[r²SCAN50+SOC] CdGaInSe2Te2 (C2): calculated band gap = 3.76 eV